First-principles data

HSE06 run on interstitial O near the interface of amorphous HfO2 on amorphous In3GaZn2O8, 4.3 Å into the amorphous In3GaZn2O8 from interface 2, bonded to 1 In + 2 O at charge +2, bonded to 3 In + 1 Zn at charge -2 (remark: one site in one model; a metastable level; the glass itself may hold the carrier; its depth differs with its charge; this method missed its lab check) finished: transition level above valence band of amorphous In3GaZn2O8 (+1/0) = 0.32 eV, transition level below conduction band of amorphous In3GaZn2O8 (+1/0) = 1.95 eV, transition level above valence band of amorphous HfO2 (+1/0) = 0.45 eV, transition level below conduction band of amorphous HfO2 (+1/0) = 5.10 eV
r2SCAN run on substitutional nitrogen (N_O) near the interface in an amorphous Al2O3-on-In3GaZn2O8 stack, both layers amorphous, layer: amorphous Al2O3, distance from interface 1: 0.2 Å, bonded atoms: 3 Al (remark: one site in one model; the same calculation in HSE06 missed its lab check) finished: transition level above valence band of amorphous In3GaZn2O8 (+1/-1) = 0.64 eV